First-principles data

one H substituting for O in amorphous In-Ga-Mg oxide (In:Ga:Mg = 1:1:1), averaged over sites; HSE06 (relaxed in HSE06) (remark: a learned potential made the glass; not checked against measurements); ΔE_fill per H from H2 gas, empty vacancy q = 0, filled vacancy q = +1, E_F at CBM (negative = energetically favourable): 0.22 eV; ΔE_fill per H from H2 gas, empty vacancy q = +2, filled vacancy q = +1, E_F at CBM (negative = energetically favourable): -1.00 eV